| Compound | Symmetry | Functional | avg. NN distance at the Mg site (6 neighbors) [angstrom] |
|---|---|---|---|
| Mg2Sn2S3Se | Pm | PBEsol | 2.673 |
| MgSrLi8B4O12 | P2/m | PBE | 2.230 |
| Sn2MgCd3O8 | Pm | PBEsol | 2.199 |
| NiMgPd2O4 | C2/m | PBE | 2.032 |
| magnesium diselenite | C2/c | PBEsol | 2.096 |